Calculated properties

hexagonal Zn3Pd5Sr4 [P-6m2, no. 187] / optB88-vdW / mean density of states in a window of roughly ±0.4 eV centred on EF 0.376 states/eV per atom
triclinic ZrCu2SSeTe [P-1, no. 2], As incorporated on the Te sublattice (AsTe), 1 out of 4 / hybrid DFT (HSE06) / computed widest DOS gap near the Fermi level EF 0.268 eV / computed energy separation between the highest filled and lowest empty states 0.000 eV
orthorhombic Cd2TlRbK2Si2S8 [P222, no. 16] / hybrid DFT (HSE06) / volume 25.3 Å3/atom
rhombohedral InKSbH [R3m, no. 160] / DFT (PBEsol) / arithmetic mean of the Voigt and Reuss shear moduli 12.34 GPa / VRH-averaged elastic modulus E 31.40 GPa / C11 54.69 GPa / C12 20.14 GPa / C13 8.83 GPa
Nb2TeSe5 [Pm] / r2SCAN+D3(BJ) / density 6.622 g/cm3 / mean nearest-neighbour (NN) spacing 2.625 angstrom / unit-cell edge length a 5.396 angstrom / lattice constant b 3.513 angstrom / unit-cell parameter c 9.477 angstrom / β angle of the conventional unit cell 98.67 deg
orthorhombic InTi4N2Se [Amm2, no. 38] / BEEF-vdW / mean density of states in a window of roughly ±0.4 eV centred on EF 0.538 states/eV per atom
monoclinic Ge8S3SeTe4 [Cm, no. 8], Sb incorporated on the Ge sublattice (SbGe) (site 6 of 8), 6.25% Sb substitution / DFT (PBEsol) / unit-cell edge length a 17.75 angstrom / lattice constant b 4.028 angstrom / unit-cell parameter c 12.84 angstrom / average of the 3 shortest interatomic distances from the doping site 2.752 angstrom / change in average atomic volume 0.455 %
tetragonal In4AgAu (101) surface [P4/mmm, no. 123], 15.1 Å thick film / OFR2 / mean density of states in a window of roughly ±0.2 eV centred on EF 0.436 states/eV per atom
orthorhombic ScSeCl [Pmmn, no. 59], 2D sheet, N = 3 layers / DFT (r2SCAN) / ionization potential (IP) 6.34 eV
monoclinic Sn2CdMg3O6 [Pm, no. 6], Li incorporated on the Sn sublattice (LiSn) (4-fold site), 1 out of 4 / DFT (PBEsol) / computed widest DOS gap near the Fermi level EF 0.677 eV / computed energy separation between the highest filled and lowest empty states 0.000 eV
cubic Ga4Ni8VZr3 [Pm-3m, no. 221] / PET-OMat-S (machine-learned potential) / S-wave velocity of the polycrystalline material 2.329 km/s / elastic-constant Debye temperature TD 326.7 K
InSbSe3, Ti substituting for In in a sheet, 1 in 4 / DFT (PBEsol) (remark: doubtful) / work function 4.84 eV